Computed values

- Zr2ZnAl [I4/mmm], Ga substituting for Al, 1 in 8: DFT-PBEsol density of states within about 0.4 eV of the Fermi level 0.729 states/eV per atom
- Ag2CrGaF8 [Cmmm]: DFT-HSE06 calculated widest gap near the Fermi level 4.051 eV, calculated gap between filled and empty levels 4.051 eV, largest spin moment on one atom 2.556 μB
- Pt6PdAl [P4/mmm], neutral antisite platinum on the aluminum sublattice, calculated in a cell of 32 atoms: TPSS density of states within about 0.4 eV of the Fermi level 1.040 states/eV per atom
- Au8Zn2Sn [C2/m], (100) surface, 7.1 Å film: vdW-DF-cx (remark: doubtful: it includes the strain energy of another functional's geometry) surface energy 1.58 J/m2
- TiRh2Al [I4/mmm]: DFT-r2SCAN density of states within about 0.2 eV of the Fermi level 0.328 states/eV per atom, mean Fermi velocity 5.408 10⁵ m/s
- Pd8TaIn7 [Fd-3m], large pair separation: DFT-r2SCAN (remark: doubtful) interaction energy of the pair (negative for attraction) 0.469 eV
- W4Mo3CrC8 [Amm2], neutral molybdenum vacancy (site 3 of 3), 32-atom supercell, elemental reference states: r²SCAN+rVV10 (remark: doubtful: it includes the strain energy of another functional's geometry) defect formation energy 6.25 eV
- GaSnTe [R-3m], ultrathin sheet, 2-layer-thick film: r²SCAN+rVV10 work function 4.41 eV